compound; system; method; mass density ρ [g/cm^3]; effective frequency of the polar lattice vibrations [1/cm]
monoclinic (P21/c) ZrO2 with Al on 6.25% of the cation sites, compensating vacancies on 1.56% of the O sites and uncompensated vacancies on 3.12% of the O sites; stress-free, one quasi-random Zr30Al2O61 cell; r2SCAN+rVV10; 5.655; 357